Computed values

compound & system & functional & remark & result \\
\hline
(0001) face of hexagonal-phase La2O3 after hydroxylation, with OH at an areal density of 10.0 nm⁻² & C atom (in CH3AlCl; bonded to 3 H and Al) of the adsorbed product of the step O-H* + AlMe2Cl → O-AlMeCl* + CH4, surface coverage 0.83 nm⁻² & r²SCAN ΔSCF on r²SCAN+rVV10 geometries & not checked against measurements; one of several forms of this termination; the surface is metastable, as it has a lower form; the product may have lower forms & ΔEIS(C 1s) vs. C bonded to 3 H and Al in gaseous AlMe2Cl -1.36 eV \\
Ru(0001), with a full layer of H in fcc hollows & C atom (in C12H33HfN4, which has no bond to the surface; bonded to 3 H and C; one of 4 alike) of reacted Hf(NEtMe)4 (turned into C12H33HfN4 (with H from the slab, with no bond to the surface)), coverage 0.63 per nm² & r²SCAN ΔSCF on r²SCAN+rVV10 geometries & not checked against measurements; other products may be lower & initial-state part of the C 1s shift (relative to C bonded to 3 H and C in gaseous Hf(NEtMe)4, after adding the adsorbate-free surface's work function) 1.84 eV \\
pristine TiN(100) & C atom (in C4H10N; bonded to 3 H and C; one of 2 alike) of the adsorbed product of the step SiH2(NEt2)2 → SiH2(NEt2)* + NEt2*, surface coverage 0.86 nm⁻² & r²SCAN ΔSCF on r²SCAN+rVV10 geometries & not checked against measurements; the program warned about the relaxation's electronic state; the product may have lower forms & initial-state part of the C 1s shift (relative to C bonded to 3 H and C in gaseous SiH2(NEt2)2, after adding the adsorbate-free surface's work function) 0.06 eV \\
α-cristobalite SiO2(101) with 4.9 single silanols per nm² & C atom (in C6H18ClSb2Si2; bonded to 3 H and Si; one of 6 alike) of the adsorbed product of the step O-SbCl2* + Sb(SiMe3)3 → O-SbCl(Sb(SiMe3)2)* + SiMe3Cl (earlier: SbCl3 binds at O-H and loses Cl as HCl), coverage 0.61 per nm² & r²SCAN ΔSCF on r²SCAN+rVV10 geometries & not checked against measurements; the product may have lower forms & initial-state part of the C 1s shift (relative to C bonded to 3 H and Si in gaseous Sb(SiMe3)3) 0.51 eV \\